First-principles data

compound	functional	remark	result
a single Mo adatom at a B step (with a triangular microfacet) of Cu(111)	transition-state theory on r2SCAN+rVV10	this method missed its lab check on barriers; the adatom is metastable, as it's lower once it enters or rearranges the surface; the prefactor is assumed, and may be tenfold off	k_ex,down per path (T = 25 °C) 1.2e+09 s⁻¹; k_ex,down per path (T = 100 °C) 4.5e+09 s⁻¹; k_ex,down per path (T = 250 °C) 2e+10 s⁻¹
Ir/Ir(111), single adatom at an A-type step with alternating Ir and Ti edge atoms	transition-state theory on r2SCAN+rVV10	this method missed its lab check on barriers; the added element's arrangement is assumed; the prefactor is assumed, and may be tenfold off; only a scale, as the barrier is under 3 kT	k_ex,down per path (T = 100 °C) 1.4e+11 s⁻¹; k_ex,down per path (T = 250 °C) 3.2e+11 s⁻¹; k_ex,down per path (T = 400 °C) 5.1e+11 s⁻¹
Rh/Rh(111), single adatom at an A-type step with alternating Rh and Ti edge atoms	transition-state theory on PBEsol	the same calculation in r2SCAN+rVV10 missed its lab check on barriers; the added element's arrangement is assumed; the prefactor is assumed, and may be tenfold off; only a scale, as the barrier is under 3 kT	k_ex,down per path (T = 25 °C) 7.3e+11 s⁻¹; k_ex,down per path (T = 100 °C) 9.1e+11 s⁻¹; k_ex,down per path (T = 250 °C) 1.2e+12 s⁻¹; k_ex,down per path (T = 400 °C) 1.4e+12 s⁻¹
single Ru adatom at a B-type step on Ru(0001)	transition-state theory on PBEsol	the same calculation in r2SCAN+rVV10 missed its lab check on barriers; functionals disagree on its spin; the prefactor is assumed, and may be tenfold off	k_ex,down per path (T = 25 °C) 63 s⁻¹; k_ex,down per path (T = 100 °C) 9100 s⁻¹; k_ex,down per path (T = 250 °C) 2.6e+06 s⁻¹; k_ex,down per path (T = 400 °C) 6.1e+07 s⁻¹
single Mo adatom at a close-packed Mo(110) step with Co occupying half of the edge sites in alternation	transition-state theory on PBEsol	the same calculation in r2SCAN+rVV10 missed its lab check on barriers; the added element's arrangement is assumed; the prefactor is assumed, and may be tenfold off	k_ex,down per path (T = 25 °C) 6.9e+06 s⁻¹; k_ex,down per path (T = 100 °C) 8.8e+07 s⁻¹; k_ex,down per path (T = 250 °C) 1.6e+09 s⁻¹; k_ex,down per path (T = 400 °C) 7.9e+09 s⁻¹
single iridium adatom at an A-type step, with its square microfacet, on Co(0001)	transition-state theory on r2SCAN+rVV10 with RPBE's prefactor	this method missed its lab check on barriers; the prefactor is assumed, and may be tenfold off; only a scale, as the barrier is under 3 kT	k_ex,down per path (T = 250 °C) 1.4e+11 s⁻¹; k_ex,down per path (T = 400 °C) 2.5e+11 s⁻¹
single cobalt adatom at an A-type step, with its square microfacet, on Al(111)	transition-state theory on r2SCAN+rVV10	this method missed its lab check on barriers; the adatom is metastable, as it's lower once it enters or rearranges the surface; the prefactor is assumed, and may be tenfold off	k_ex,down per path (T = 25 °C) 2.9e+09 s⁻¹; k_ex,down per path (T = 100 °C) 1.2e+10 s⁻¹; k_ex,down per path (T = 250 °C) 6e+10 s⁻¹; k_ex,down per path (T = 400 °C) 1.5e+11 s⁻¹
a single W adatom at a close-packed step of W(110)	transition-state theory on PBEsol with r2SCAN+rVV10's prefactor	the same calculation in r2SCAN+rVV10 missed its lab check on barriers; the prefactor is assumed, and may be tenfold off	k_ex,down per path (T = 25 °C) 6.9e-09 s⁻¹; k_ex,down per path (T = 100 °C) 8.5e-05 s⁻¹; k_ex,down per path (T = 250 °C) 3.9 s⁻¹; k_ex,down per path (T = 400 °C) 1500 s⁻¹